Simulation summary

* H at an interstitial site in amorphous In-Ga oxide (In:Ga = 1:1 at. ratio), electron chemical potential at the CBM, ½H2 as the reservoir: DD-PBE0 (remark: a learned potential made the glass; not checked against measurements) spread (σ) between samples of the formation energy at the lowest-energy site, charge state +1 0.10 eV, sample-to-sample spread (1σ) in the formation energy at the most stable site for charge -1, taking only the hydride form for charge -1 0.17 eV
* an O vacancy in amorphous In-Ga-Zn oxide (In:Ga:Zn = 1:3:2), Fermi level at the conduction band minimum, against ½O2: HISS (remark: a learned potential made the glass; not checked against measurements) spread (σ) between samples of the formation energy at the lowest-energy site, charge state +2 0.29 eV, spread (σ) between samples of the formation energy at the lowest-energy site, charge state 0 0.28 eV
* interstitial hydrogen in amorphous indium gallium zinc oxide (In:Ga:Zn = 1:4:1), electron chemical potential at the CBM, ½H2 as the reservoir: HISS (remark: a learned potential made the glass; not checked against measurements) spread (σ) between samples of the formation energy at the lowest-energy site, charge state +1 0.20 eV, sample-to-sample spread (1σ) in the formation energy at the most stable site for charge -1, taking only the hydride form for charge -1 0.29 eV
* interstitial hydrogen in amorphous indium gallium zinc oxide (In:Ga:Zn = 2:1:1), electron chemical potential at the CBM, ½H2 as the reservoir: HISS (remark: a learned potential made the glass; not checked against measurements) spread (σ) between samples of the formation energy at the lowest-energy site, charge state +1 0.17 eV, sample-to-sample spread (1σ) in the formation energy at the most stable site for charge -1, taking only the hydride form for charge -1 0.18 eV